Calculated properties

compound  space group  case  theory  remark  result
Cr₂MnZnF₈  C2/m, monoclinic  (100) surface plane, 10.2 Å slab  r²SCAN  not the ground state  largest on-site spin moment 4.374 Bohr magnetons
Ca₃Ag₂Zn  P4/mmm, tetragonal  (110) surface plane, 5.1 Å slab  r2SCAN+SOC  -  average DOS within approximately ±0.2 eV of the Fermi level 0.774 states/eV per atom
Ti₃MoNi₂  P4/mmm, tetragonal  (110) surface plane, 8.7 Å slab  HSE06  -  average DOS within approximately ±0.2 eV of the Fermi level 0.760 states/eV per atom
AgGaAl₅  P4/mmm, tetragonal  -  PBEsol  -  average DOS within approximately ±0.4 eV of the Fermi level 0.395 states/eV per atom
CuCrO₄ (copper(II) chromate)  Cmcm, orthorhombic  -  WC  doubtful: it includes the strain energy of another functional's geometry  E_form -1.31 eV/atom
TaCo₄Ga₃  I4/mmm, tetragonal  (100) surface plane, 10.2 Å slab  HISS  -  calculated Eg 0.00 eV
Na₃Ba₃PBi₂  P31m, trigonal  neutral Fᵢ, 27 atoms per supercell, pure elements as reference  LDA  doubtful: it includes the strain energy of another functional's geometry  E_form -4.40 eV
ZnSnAsSb  I2₁2₁2₁, orthorhombic  Al(Sn), 1 of 8 replaced  PET-OMat-S+D3(BJ) (machine-learned potential)  -  substitution energy E_sub -0.19 eV